Simulation summary

With PBEsol, we obtain for the (110) surface of VSnS4 in Imma (9.8 Å film) (remark: doubtful) a spin polarization around the Fermi energy of 59.33 %.
With r2SCAN+rVV10, we obtain for the (111) surface of Co6BSn2 in Fm-3m (4.3 Å film) (remark: doubtful) a spin polarization around the Fermi energy of -12.77 %.
With AM05, we obtain for magnesium substituting for silicon in Co3Si in P6_3/mmc, No. 194 (1-in-6 replacement) a spin polarization around the Fermi energy of -55.30 %, a net spin magnetisation per cell of 19.69 μ_B and a highest spin moment of any atom of 1.148 μ_B.
Calculations on a sheet of VTe4 in P4/nbm (1 layer) with r2SCAN+D3(BJ) (remark: doubtful) yield a spin polarization around the Fermi energy of 30.92 %.
With HSE06, we obtain for the MnAl6Si2(10-10) surface in P-62m, No. 189 (5.9 Å thick film) (remark: doubtful) a spin polarization around the Fermi energy of 14.17 %.
Calculations on KPrTe4 in P4/nbm, No. 125 with GAM (remark: doubtful: differences from other cells or methods may come from unequal k-meshes, smearings or other settings) yield a spin polarization around the Fermi energy of 86.87 %.
Calculations on a neutral scandium vacancy defect (12-fold site) in Sc3CoIn2 in P4/mmm, No. 123 (supercell size: 24 atoms) with PBEsol yield a spin polarization around the Fermi energy of -0.14 %, a net spin magnetisation per cell of 1.995 μ_B and a highest spin moment of any atom of 0.732 μ_B.
Calculations on Ta2WVS8 in P-6m2, No. 187 with r2SCAN+rVV10 yield a spin polarization around the Fermi energy of -15.62 % and a highest spin moment of any atom of 1.009 μ_B.
With LDA, we obtain for indium substituting for iron in a sheet of Fe2Ga2S5 (1-in-8 replacement) (remark: not the ground state) a spin polarization around the Fermi energy of -55.85 %, a net spin magnetisation per cell of 24.69 μ_B and a highest spin moment of any atom of 3.103 μ_B.
With rVV10, we obtain for TiBr2I in Ama2, No. 40 (remark: doubtful) a spin polarization around the Fermi energy of 22.78 %.
With PBEsol, we obtain for FeCo2Ga4 in I4/mmm, No. 139 a spin polarization around the Fermi energy of -3.05 % and a highest spin moment of any atom of 0.591 μ_B.
With r²SCAN, we obtain for DyTl3 in Pm-3m, No. 221 (remark: doubtful) a spin polarization around the Fermi energy of -71.68 %.